Computed values

1. VIr$_2$ [Cmcm, #63]: SevenNet-0 (machine-learned potential) bulk modulus B$_0$ 289 GPa
2. Se [Pm$\bar{3}$m, #221], 1.5 GPa: r2SCAN bulk modulus B$_0$ 84 GPa; vs expt.: Se (P3121) at ambient pressure: bulk modulus 8.3 GPa (298 K)
3. ScHf$_2$N$_3$ [P$\bar{3}$m1, #164]: PBEsol bulk modulus B$_0$ 257 GPa
4. SrPt$_4$Bi$_6$ [C2/c, #15]: MACE-MPA-0 (machine-learned potential) bulk modulus B$_0$ 69 GPa
5. YbCu$_2$ [Fd$\bar{3}$m, #227]: PET-OMat-S (machine-learned potential) bulk modulus B$_0$ 96 GPa
6. MnAg$_8$Cu$_2$ [C2/m, #12]: PET-OMat-S (machine-learned potential) bulk modulus B$_0$ 94 GPa
7. Fe$_2$PtPd$_3$Ir$_2$ [Pmmm, #47]: PET-OMat-S (machine-learned potential) bulk modulus B$_0$ 179 GPa
8. NbPd5Si [P4/mmm]: r2SCAN bulk modulus B$_0$ 197 GPa